Computed values

Crystal & Case & Method & Effective number of nearest neighbors of Se & Average bond length of Se [Å] \\
\hline
polar orthorhombic (Pca21) Hf0.5Zr0.5O2 with Se on 1.56% of the anion sites & stress-free, one quasi-random Hf16Zr16O63Se cell & r2SCAN+rVV10 & 3.7 & 2.574 \\